DFT results

formula; symmetry; case; method; remark; result
Ti3Ba4O10; I4/mmm; hole carriers; HSE06 + SOC; -; "thermoelectric power (TEP) at 600 K with doping of 1e+18 per cubic centimetre 792 uV/K; thermoelectric power (TEP) at 600 K with doping of 1e+19 per cubic centimetre 594 uV/K; thermoelectric power (TEP) at 600 K with doping of 1e+20 per cubic centimetre 398 uV/K; thermoelectric power (TEP) at 600 K with doping of 1e+21 per cubic centimetre 215 uV/K"
BiCaO3; R3; -; r2SCAN + SOC; The undoped crystal's own electrons and holes change the coefficient by 10 μV/K or more up to 10¹⁹ per cm³ at 900 K, and the second set's often at heavier doping and lower temperature too. Those values hang on the gap, and on giving electrons and holes the same relaxation time. r2SCAN usually makes a gap too narrow. HSE06 gives these bands a gap of 1.66 eV; "undoped electrical conductivity over relaxation time along the a axis at 600 K 0.00036 ×10¹⁸ per Ω m s; undoped electrical conductivity over relaxation time along the a axis at 900 K 0.021 ×10¹⁸ per Ω m s; ratio of c-axis electrical conductivity to relaxation time at 600 K without doping 0.00045 ×10¹⁸ per Ω m s; ratio of c-axis electrical conductivity to relaxation time at 900 K without doping 0.026 ×10¹⁸ per Ω m s"